Calculated properties

β-Si3N4 (space group P63/m), Au on Si's site, charge -2, spin 1/2, about C1 symmetry, nucleus: Au with 4 N at 2.04 to 2.16 Å, part of the defect and with the most spin by HSE06 hybrid DFT (remark: transition-metal guests' couplings missed their lab check; the orbital term is left out, and may be large) -> ¹⁹⁷Au Fermi contact term a_iso -54.6 MHz, b(¹⁹⁷Au) (A∥ = A_iso + 2b) 23.5 MHz
CH2NH2* fragmentation step giving CH2* + NH2* on an Ru(0001) slab by harmonic transition-state theory on rev-vdW-DF2 (remark: this method missed its lab check on barriers) -> log10 k_fwd (s⁻¹) at 200 °C 3.4, log10 k_fwd (s⁻¹) at 300 °C 5.4, log10 k_fwd (s⁻¹) at 400 °C 6.7, log10 of the reverse rate constant in s⁻¹ at 300 °C, per site at unit coverages 0.3